Simulation summary

* At2Br, sheet: HSE (remark: doubtful: the cell may not be fully relaxed) calculated largest Eg near the Fermi energy 2.273 eV, calculated gap between the highest occupied and lowest unoccupied levels 2.273 eV
* K₄Ru₂OCl₁₀ (I4/mmm, tetragonal), Te_Cl center (1-fold site), on 1 of 20 sublattice sites: evGW0@r2SCAN calculated largest Eg near the Fermi energy 1.964 eV, calculated gap between the highest occupied and lowest unoccupied levels 1.964 eV
* Li₂MnTeO₆ (C2, monoclinic): HSE calculated largest Eg near the Fermi energy 3.888 eV, calculated gap between the highest occupied and lowest unoccupied levels 3.888 eV, maximum local spin moment 2.735 μB
* beta-V2O5 (P21/m): LDA calculated largest Eg near the Fermi energy 1.378 eV, calculated gap between the highest occupied and lowest unoccupied levels 1.378 eV [lab value: V2O5 (Pmmn): band gap = 2.34 eV]
* NaTl₂MnCl₆ (I4/m, tetragonal): r2SCAN50 (remark: doubtful) calculated largest Eg near the Fermi energy 4.116 eV
* Pt₃SnSeS₇ (P1, triclinic), N_S center (site 2 of 7), on 1 of 28 sublattice sites: HSE06+D3(BJ) calculated largest Eg near the Fermi energy 1.412 eV, calculated gap between the highest occupied and lowest unoccupied levels 1.412 eV, net magnetic moment of the simulation cell (spin only) 1 μB, maximum local spin moment 0.748 μB
* CuZn2GaTe4 (I-42m), Br substituting for Te, 1 in 16: PBEsol+D3(BJ) calculated largest Eg near the Fermi energy 0.390 eV, calculated gap between the highest occupied and lowest unoccupied levels 0.000 eV
* ordered W₀.₄Mo₀.₆Se₂, Ta_Mo center (site 3 of 3) in a sheet, dopant: Ta, 11.1%: GFN1-xTB (tight binding) calculated largest Eg near the Fermi energy 1.567 eV, calculated gap between the highest occupied and lowest unoccupied levels 0.000 eV
* Sn₃Pt₂S₁₀ (C2/m, monoclinic): HSE06+D3(BJ) calculated largest Eg near the Fermi energy 2.112 eV, calculated gap between the highest occupied and lowest unoccupied levels 2.112 eV
* CsICl6 (R-3m): GGA-PBEsol calculated largest Eg near the Fermi energy 2.136 eV, calculated gap between the highest occupied and lowest unoccupied levels 2.136 eV
* BaI₂O₆ (C2/c, monoclinic): MS0 calculated largest Eg near the Fermi energy 4.004 eV, calculated gap between the highest occupied and lowest unoccupied levels 4.004 eV
* GeBi2S2Te2 (R3m), Cd substituting for Bi (site 1 of 2), 1 in 8: rVV10 calculated largest Eg near the Fermi energy 0.573 eV, calculated gap between the highest occupied and lowest unoccupied levels 0.000 eV